First-principles data

When K2GaAlTe4 (I-4) is calculated with r2SCAN+SOC, the valence-band spin splitting Δv is 24 meV, the valence-band spin-splitting coefficient α is 0.36 eV Å, the conduction-band spin splitting is 37 meV and the conduction-band spin-splitting coefficient α is 0.17 eV Å.
When CoSbS (Pbca) is calculated with r2SCAN+SOC, the valence-band spin splitting Δv is 0.00 meV, the valence-band spin-splitting coefficient α is 0.00 eV Å, the conduction-band spin splitting is 0.00 meV and the conduction-band spin-splitting coefficient α is 0.00 eV Å.
When orthorhombic Bi1 Ca4 N1 Te1 (Cmcm, No. 63) is calculated with r2SCAN+SOC, the valence-band spin splitting Δv is 0.00 meV, the valence-band spin-splitting coefficient α is 0.00 eV Å, the conduction-band spin splitting is 0.00 meV and the conduction-band spin-splitting coefficient α is 0.00 eV Å.
When Cs2PbZn2S4 (C2/m) is calculated with r2SCAN+SOC, the valence-band spin splitting Δv is 0.00 meV, the valence-band spin-splitting coefficient α is 0.00 eV Å, the conduction-band spin splitting is 0.00 meV and the conduction-band spin-splitting coefficient α is 0.00 eV Å.
We ran r2SCAN+SOC on NaGaF4 (Pbcn) and found that its valence-band spin splitting Δv is 0.00 meV, its valence-band spin-splitting coefficient α is 0.00 eV Å, its conduction-band spin splitting is 0.00 meV and its conduction-band spin-splitting coefficient α is 0.00 eV Å.
We ran r2SCAN+SOC on orthorhombic Ag1 Ba1 S1 Te2 Y1 (Cmcm, No. 63) and found that its valence-band spin splitting Δv is 0.00 meV, its valence-band spin-splitting coefficient α is 0.00 eV Å, its conduction-band spin splitting is 0.00 meV and its conduction-band spin-splitting coefficient α is 0.00 eV Å.
We ran r2SCAN+SOC on tetragonal Bi2 Br1 In1 O4 (P4/mmm, No. 123) and found that its valence-band spin splitting Δv is 0.00 meV, its valence-band spin-splitting coefficient α is 0.00 eV Å, its conduction-band spin splitting is 0.00 meV and its conduction-band spin-splitting coefficient α is 0.00 eV Å.
When monoclinic Cd2 Fr2 O3 (C2/m, No. 12) is calculated with r2SCAN+SOC, the valence-band spin splitting Δv is 0.00 meV, the valence-band spin-splitting coefficient α is 0.00 eV Å, the conduction-band spin splitting is 0.00 meV and the conduction-band spin-splitting coefficient α is 0.00 eV Å.
We ran r2SCAN+SOC on rhombohedral Cl8 Cs6 Sn1 (R-3, No. 148) and found that its valence-band spin splitting Δv is 0.00 meV, its valence-band spin-splitting coefficient α is 0.00 eV Å, its conduction-band spin splitting is 0.00 meV and its conduction-band spin-splitting coefficient α is 0.00 eV Å.
We ran r2SCAN+SOC on orthorhombic Cl4 Hg1 Na2 (Cmmm, No. 65) and found that its valence-band spin splitting Δv is 0.00 meV, its valence-band spin-splitting coefficient α is 0.00 eV Å, its conduction-band spin splitting is 0.00 meV and its conduction-band spin-splitting coefficient α is 0.00 eV Å.
We ran r2SCAN+SOC on rhombohedral Cd2 O6 Sr1 U1 (R3, No. 146) and found that its valence-band spin splitting Δv is 78 meV, its valence-band spin-splitting coefficient α is 0.34 eV Å, its conduction-band spin splitting is 18 meV and its conduction-band spin-splitting coefficient α is 0.06 eV Å.
We ran r2SCAN+SOC on tetragonal B1 Cl4 Rb1 (P-42_1c, No. 114) and found that its valence-band spin splitting Δv is 17 meV, its valence-band spin-splitting coefficient α is 0.10 eV Å and its conduction-band spin splitting is 0.00 meV.